First-principles data

- TaAs (tantalum arsenide) (No. 109), (110) face, film 6.1 angstroms in thickness: GGA-PBEsol mean nearest-neighbour distance 2.563 angstrom, height difference between the highest and lowest nuclei in the film 5.122 angstrom, minimum nearest-neighbour distance 2.466 angstrom
- RhAl3 (Pm-3m), (111) surface, 6.7 Å film: GGA-PBEsol mean nearest-neighbour distance 2.656 angstrom, height difference between the highest and lowest nuclei in the film 4.654 angstrom, minimum nearest-neighbour distance 2.604 angstrom
- ordered ZrTe0.75S0.25Se, two-dimensional (2D) nanosheet: GGA-PBE mean nearest-neighbour distance 2.704 angstrom, thickness between the outermost atoms 3.443 angstrom, lattice parameter along the a axis 7.681 angstrom, mean interatomic distance between sulfur and its 3 nearest neighbouring atoms 2.563 angstrom, mean interatomic distance between tellurium and its 3 nearest neighbouring atoms 2.935 angstrom
- Cs2 F6 Fe1 Tl1(110) slab (No. 225), film 13.3 angstroms in thickness: GGA-PBE mean nearest-neighbour distance 2.239 angstrom, height difference between the highest and lowest nuclei in the film 12.02 angstrom, minimum nearest-neighbour distance 1.902 angstrom
- monoclinic gallium sesquisulfide(010) slab (No. 9), film 6.3 angstroms in thickness: LDA mean nearest-neighbour distance 2.263 angstrom, height difference between the highest and lowest nuclei in the film 6.654 angstrom, minimum nearest-neighbour distance 2.212 angstrom
- HfSiO4 (hafnium orthosilicate) (No. 113), (100) face, film 4.5 angstroms in thickness: r²SCAN mean nearest-neighbour distance 1.682 angstrom, height difference between the highest and lowest nuclei in the film 4.283 angstrom, minimum nearest-neighbour distance 1.606 angstrom
- B2 Fe1 Ni1(100) slab (No. 31), film 4.6 angstroms in thickness: GGA-PBE (remark: doubtful) mean nearest-neighbour distance 1.939 angstrom, height difference between the highest and lowest nuclei in the film 3.151 angstrom, minimum nearest-neighbour distance 1.818 angstrom
- Ga2NAs (P3m1), (11-20) surface, 5.4 Å film: GGA-PBEsol mean nearest-neighbour distance 2.036 angstrom, height difference between the highest and lowest nuclei in the film 4.521 angstrom, minimum nearest-neighbour distance 1.867 angstrom
- zinc-blende NbN (F-43m), (110) surface, 13.5 Å film: GGA-PBE mean nearest-neighbour distance 2.013 angstrom, height difference between the highest and lowest nuclei in the film 12.01 angstrom, minimum nearest-neighbour distance 1.942 angstrom
- anatase-type zirconium oxide(100) slab, film 4.0 angstroms in thickness: GGA-PBE mean nearest-neighbour distance 1.989 angstrom, height difference between the highest and lowest nuclei in the film 2.310 angstrom, minimum nearest-neighbour distance 1.937 angstrom
- MoSSe (P63mc), sheet, 2 layers: PBE+D3(BJ) mean nearest-neighbour distance 2.446 angstrom, thickness between the outermost atoms 9.461 angstrom, average layer-to-layer distance 6.217 angstrom
- NiSi (nickel monosilicide), (100) slab, t ≈ 8 Å, outermost Si atoms replaced with Ge: GGA-PBE mean nearest-neighbour distance 2.324 angstrom, thickness between the outermost atoms 7.319 angstrom, nearest-neighbour distance from a substitution site to the rest of the slab 2.434 angstrom
- S2 Ta3 Te4, two-dimensional (2D) nanosheet: GGA-PBEsol mean nearest-neighbour distance 2.590 angstrom, thickness between the outermost atoms 3.804 angstrom, lattice parameter along the a axis 6.048 angstrom, lattice constant b 10.47 angstrom, mean interatomic distance between sulfur and its 3 nearest neighbouring atoms 2.442 angstrom, mean interatomic distance between tellurium and its 3 nearest neighbouring atoms 2.791 angstrom
- L11 NiCu (R-3m), (11-20) surface, 3.7 Å film: GGA-PBEsol mean nearest-neighbour distance 2.365 angstrom, height difference between the highest and lowest nuclei in the film 2.422 angstrom, minimum nearest-neighbour distance 2.247 angstrom
- ordered Ta0.5Nb0.5Se4(100) slab (No. 89), film 6.0 angstroms in thickness: GGA-PBE mean nearest-neighbour distance 2.486 angstrom, height difference between the highest and lowest nuclei in the film 4.076 angstrom, minimum nearest-neighbour distance 2.446 angstrom
- In1 O3 Sc1(0001) slab (No. 148), film 14.4 angstroms in thickness: GGA-PBEsol mean nearest-neighbour distance 2.057 angstrom, height difference between the highest and lowest nuclei in the film 12.18 angstrom, minimum nearest-neighbour distance 1.979 angstrom
- InGaNAs (P3m1), (11-20) surface, 3.7 Å film: GGA-PBE mean nearest-neighbour distance 2.096 angstrom, height difference between the highest and lowest nuclei in the film 3.048 angstrom, minimum nearest-neighbour distance 1.879 angstrom
- B2 N3 Sc1(100) slab (No. 12), film 5.3 angstroms in thickness: GGA-PBE mean nearest-neighbour distance 1.590 angstrom, height difference between the highest and lowest nuclei in the film 3.337 angstrom, minimum nearest-neighbour distance 1.443 angstrom
- marcasite iron ditelluride(010) slab, film 6.1 angstroms in thickness: LDA (remark: doubtful) mean nearest-neighbour distance 2.445 angstrom, height difference between the highest and lowest nuclei in the film 4.979 angstrom, minimum nearest-neighbour distance 2.412 angstrom
- Ti2OS2 (P-6m2), (11-20) surface, 10.0 Å film: GGA-PBEsol mean nearest-neighbour distance 2.162 angstrom, height difference between the highest and lowest nuclei in the film 8.736 angstrom, minimum nearest-neighbour distance 1.787 angstrom
- O4 Ta1 Ti1(010) slab (No. 65), film 6.8 angstroms in thickness: GGA-PBE mean nearest-neighbour distance 1.955 angstrom, height difference between the highest and lowest nuclei in the film 6.284 angstrom, minimum nearest-neighbour distance 1.916 angstrom
- AlGaAs2 (P3m1), (11-20) surface, 4.0 Å film: GGA-PBEsol mean nearest-neighbour distance 2.407 angstrom, height difference between the highest and lowest nuclei in the film 2.487 angstrom, minimum nearest-neighbour distance 2.405 angstrom
- rock-salt titanium mononitride(001) slab (No. 225), film 18.9 angstroms in thickness: GGA-PBEsol mean nearest-neighbour distance 2.064 angstrom, height difference between the highest and lowest nuclei in the film 16.91 angstrom, minimum nearest-neighbour distance 1.966 angstrom
- La1 Ni2 Si2, (100) slab, ≈8-Å-thick layer with the outermost La substituted by Y, indices in the ordered crystal's lattice basis: GGA-PBEsol mean nearest-neighbour distance 2.375 angstrom, thickness between the outermost atoms 6.290 angstrom, nearest-neighbour distance from a substitution site to the rest of the slab 2.899 angstrom
- L10 NiZn(110) slab (No. 123), film 9.6 angstroms in thickness: GGA-PBE mean nearest-neighbour distance 2.492 angstrom, height difference between the highest and lowest nuclei in the film 7.870 angstrom, minimum nearest-neighbour distance 2.441 angstrom
- ordered AlAs0.5Sb0.5(11-20) slab (No. 156), film 4.2 angstroms in thickness: GGA-PBEsol mean nearest-neighbour distance 2.463 angstrom, height difference between the highest and lowest nuclei in the film 2.913 angstrom, minimum nearest-neighbour distance 2.406 angstrom
- ZnTe (zinc telluride) (No. 181), (10-10) face, film 9.9 angstroms in thickness: GGA-PBEsol mean nearest-neighbour distance 2.603 angstrom, height difference between the highest and lowest nuclei in the film 7.737 angstrom, minimum nearest-neighbour distance 2.555 angstrom
- Cd1 S2 Sn1(110) slab (No. 123), film 11.1 angstroms in thickness: GGA-PBEsol mean nearest-neighbour distance 2.649 angstrom, height difference between the highest and lowest nuclei in the film 8.597 angstrom, minimum nearest-neighbour distance 2.601 angstrom
- FeB-type TiSi (Pnma), (001) surface, 7.5 Å film: GGA-PBE mean nearest-neighbour distance 2.461 angstrom, height difference between the highest and lowest nuclei in the film 6.626 angstrom, minimum nearest-neighbour distance 2.371 angstrom
- Al5 Ga1(100) slab (No. 12), film 12.0 angstroms in thickness: GGA-PBEsol mean nearest-neighbour distance 2.796 angstrom, height difference between the highest and lowest nuclei in the film 10.15 angstrom, minimum nearest-neighbour distance 2.789 angstrom
- Hf3S5Se (Cm), sheet, 2 layers: PBE+D3(BJ) mean nearest-neighbour distance 2.551 angstrom, thickness between the outermost atoms 8.971 angstrom, average layer-to-layer distance 5.867 angstrom
- Ba1 Mg2 P2(11-20) slab (No. 164), film 13.2 angstroms in thickness: GGA-PBE mean nearest-neighbour distance 2.709 angstrom, height difference between the highest and lowest nuclei in the film 11.06 angstrom, minimum nearest-neighbour distance 2.526 angstrom